Task: estimate the rev-vdW-DF2 result for In_Ta defect at a depth of 0.6 Å in N-terminated ε-TaN(10-11) (In relaxes off the site).
Answer: height of the indium atom over the uppermost atoms of the pristine surface 0.49 Å, In displacement from the ideal lattice site 1.11 Å, shortest In–N distance 2.30 Å, Bader effective charge of In 0.59 e and max. host atom displacement 0.17 Å